First-principles data

Task: estimate the r2SCAN's bands fitted to HSE06's (with spin-orbit coupling) result for Ga<sub>2</sub>Se<sub>5</sub> [C2] (temperature: 900, bands: hse06, carriers: holes, doping: 19).
Answer: SOC-included HSE06 gap of the input bands 2.29 eV

Task: estimate the r2SCAN's bands fitted to HSE06's (with spin-orbit coupling) result for BaSe<sub>2</sub> [C222<sub>1</sub>] (temperature: 600, bands: hse06, carriers: electrons, doping: 19).
Answer: SOC-included HSE06 gap of the input bands 1.58 eV